DFT results

- GaSiTa$_4$ (space group No. 97), using the Zr$_4$GaSi cell parameters: DFT (r2SCAN) (remark: doubtful) ρ(300 K) 122.4 μΩ cm
- AsGe$_2$P$_2$SbZn$_2$ (space group No. 1), biaxial ε$_∥$ = +2.4%, (001) plane: r2SCAN+D3(BJ)-ATM E$_{strain}$ 8.781 meV/atom, average of the two in-plane principal stresses (tension taken as positive) 2.553 GPa
- AuV$_2$ (space group No. 12), -0.8% [001] uniaxial strain: DFT (r2SCAN) distance from gold to the furthest atom in its first coordination sphere 3.286 Å, average lateral strain 0.319 %
- Ti3GeO8 (space group Pmmm): r2SCAN+SOC volume per atom 10.2 Å³ per atom
- InN$_4$Sc$_2$Y (space group No. 47): TASK average electron effective mass 0.37 mₑ
- In$_7$PbSn (space group No. 149): hybrid DFT (HSE06) volume per atom 27.3 Å³ per atom
- Ag$_4$SbSn (space group No. 123), biaxial ε$_∥$ = +1%, (110) plane: r2SCAN+SOC near-Fermi-level density of states (DOS, window half-width ≈ 0.2 eV) 0.334 states/eV per atom, E$_{strain}$ 1.097 meV/atom, average of the two in-plane principal stresses (tension taken as positive) 0.813 GPa
- C$_2$GaNiTi$_4$ (space group No. 187): MACE-MPA-0 (machine-learned potential) volume per atom 13.0 Å³ per atom
- Al$_3$BNP$_3$ (space group No. 8), pressure: 6 GPa: DFT (r2SCAN) computed VBM–CBM gap 0.46 eV
- Hf$_{10}$PbSi (space group No. 12): DFT (r2SCAN) volume per atom 21.4 Å³ per atom
- BCo$_2$Ga$_2$La (space group No. 123): PET-OMat-S (machine-learned potential) (remark: without LO-TO splitting) maximum zone-center phonon frequency (no LO-TO splitting) 525 cm⁻¹
- Al$_2$GeZr (space group No. 139): PET-OMAD-S (machine-learned potential) incompressibility 105 GPa